* CH3CHCHC* on Al/Ni-terminated NiAl(110): r2SCAN+rVV10//rev-vdW-DF2 (remark: the same calculation in rev-vdW-DF2 missed its lab check) formation energy (against CH4(g) and H2(g)) 4.65 eV
* otherwise clean Si(001)-(2×1) surface, reaction CH3* → CH2* + H* (decomposition of an adsorbed fragment; the group's H moves to a surface Si atom that is two bonds from its site, and its C atom bonds to a surface Si atom that is bonded to its site) at the two atoms of one dimer (Si-CH3 and Si-H), 2.36 nm² surface cell: transition-state theory on rev-vdW-DF2//r2SCAN+rVV10 (remark: r2SCAN+rVV10 missed its lab check on barriers; a bare dimer is flat rather than buckled in some state; a state with two lone dangling bonds may have a lower, spin-polarized form) log10 of the rate constant of crossing the barrier in s⁻¹ (400 °C) -1.8, log10 of the rate constant of crossing the barrier in s⁻¹ (600 °C) 1.6, log10 of the rate constant of crossing the barrier in s⁻¹ (800 °C) 3.7, log10 of the rate constant of crossing the barrier in s⁻¹ (1000 °C) 5.2
* CH2CCHCCH* on Al/Co-terminated CoAl(110): RPBE//rev-vdW-DF2 (remark: the same calculation in rev-vdW-DF2 missed its lab check on binding energies) harmonic free energy of adsorption at 10 Pa (200 °C) -1.48 eV, harmonic free energy of adsorption at 10 Pa (300 °C) -1.16 eV, harmonic free energy of adsorption at 10 Pa (400 °C) -0.85 eV
* H loss from C6H6* to give H* and cyclic CCHCHCHCHCH* on Ru(10-15): harmonic transition-state theory on optB88-vdW//rev-vdW-DF2 (remark: the same calculation in rev-vdW-DF2 missed its lab check on barriers) log10 of the forward rate constant in s⁻¹ (200 °C) 8.1, log10 of the forward rate constant in s⁻¹ (300 °C) 8.9, log10 of the forward rate constant in s⁻¹ (400 °C) 9.4, log10 of the backward rate constant in s⁻¹ (300 °C, per site at unit coverages) 6.8, log10 of the reaction probability per collision from the gas (300 °C) 0.0
* amorphous InGaZnO4, In atom (bonded to 6 O at 2.09 to 2.29 Å), defect-free, quenched sample 2: r2SCAN with semicore states (remark: such values missed their lab check, which had only other elements; a learned potential made the glass) quadrupole coupling C_Q of ¹¹⁵In 215 MHz
* isolated neutral Ar–Ar diatomic system, lowest state found, classical two-body scattering using the repulsive portion of V(R), COM collision energy: scalar-relativistic PBE0 (remark: the same calculation in r2SCAN missed its lab check on noble gases' repulsion below 80 eV) momentum-transfer cross section (at 100 eV) 3.72 Å², momentum-transfer cross section (at 300 eV) 2.05 Å², momentum-transfer cross section (at 1000 eV) 0.894 Å², momentum-transfer cross section (at 3000 eV) 0.383 Å²
* monoclinic O2Zr (space group No. 14), H_i–Nb_Zr complex, charge 0, C1 symmetry, local vibrational mode: the highest of 3, mainly a stretch of Nb-H: HSE06 at r2SCAN's lattice harmonic wavenumber 1968 cm-1
* WF6 adsorption complex on clean Ta(110), intact molecule, surface coverage 0.81 nm^-2: rev-vdW-DF2 (remark: the same calculation in r2SCAN+rVV10 missed its lab check; at best metastable, as a reacted form is lower in r2SCAN+rVV10) adsorption energy (negative if bound) -1.40 eV